rhombohedral NH₄Be₂(BO₃)F₂ (R3)
functional: r2SCAN+rVV10 and r2SCAN
hole Fröhlich coupling constant: 7.80

cubic Cs₂PoBr₆ (Fm3̄m)
functional: r2SCAN+rVV10 and r2SCAN
hole Fröhlich coupling constant: 5.39
hole polaron binding energy: 84 meV

orthorhombic BaZn₂(BO₃)₂ (P2₁2₁2₁)
functional: r2SCAN meta-GGA
hole Fröhlich coupling constant: 21.3

triclinic ordered Zr₀.₅Ti₀.₅O₂ (P1)
functional: r2SCAN meta-GGA
hole Fröhlich coupling constant: 3.58
hole polaron binding energy: 321 meV
polaron effective mass m_p* (holes): 11 m_0

14H-SiC
functional: r2SCAN meta-GGA
hole Fröhlich coupling constant: 0.693
hole polaron binding energy: 85 meV

rhombohedral SrTiF₆ (R3̄)
functional: r2SCAN meta-GGA
hole Fröhlich coupling constant: 20.3

tetragonal Ca₁₁(CN₂)₂N₆ (P4₂/mnm)
functional: r2SCAN meta-GGA
hole Fröhlich coupling constant: 4.03
hole polaron binding energy: 219 meV

hexagonal LiBC (P6₃/mmc)
functional: r2SCAN meta-GGA
hole Fröhlich coupling constant: 0.465
hole polaron binding energy: 37 meV
polaron effective mass m_p* (holes): 0.72 m_0